1. ordered MoS$_{1.5}$Te$_{0.5}$ (C2/m): r2SCAN+D3(BJ) computed band gap 0.65 eV
2. RuMo$_{2}$Te$_{4}$ (P$\bar{1}$), (010) surface plane, slab thickness = 13.9 Å: HSEsol computed band gap 0.71 eV
3. Na2Nb2Se3S (P3m1): HISS (remark: doubtful) hole mass (harmonic mean over directions) 0.635 m_e
4. D022 Al$_{3}$Ta, $\mathrm{Nb_{Al}}$ center (site 1 of 2), 1 out of 27: HSE06 substitution energy 1.10 eV
5. BaLaZn2Si2 (P-3m1), Ga substituting for Zn, 1 in 8: r2SCAN+SOC density of states within about 0.4 eV of the Fermi level 0.456 states/eV per atom
6. AlZn$_{3}$Mg$_{2}$ (R$\bar{3}$m): optPBE-vdW density of states within about 0.4 eV of the Fermi level 0.344 states/eV per atom
7. Pd$_{3}$Ti$_{2}$ (Cmcm), (110) surface plane, slab thickness = 4.4 Å: r2SCAN density of states within about 0.2 eV of the Fermi level 1.056 states/eV per atom
8. beta-GaSe, $\mathrm{Pt_{Ga}}$ center, 1 out of 16: rVV10 (remark: doubtful) substitution energy 1.69 eV